Crystal	Symmetry	Case	Functional	Remark	Thermopower S with 1e+18 carriers/cm³ at room temperature [μV/K]	Thermopower S with 1e+19 carriers/cm³ at room temperature [μV/K]	Thermopower S with 1e+20 carriers/cm³ at room temperature [μV/K]	Thermopower S with 1e+21 carriers/cm³ at room temperature [μV/K]
Na2O	Fm-3m	holes	r²SCAN+SOC	The holes are so heavy that they may hop rather than move in bands, which the calculation assumes	930	732	534	336